Calculated properties

Formula & Symmetry & Case & Functional & Remark & Calculated energy band gap [eV] \\
\hline
CrIrCo$_2$ & Cmcm & (001) facet, 6.0 Å slab & PBEsol & doubtful & 0.00 \\
La$_2$RuSi & R3m & - & optB88-vdW & - & 0.00 \\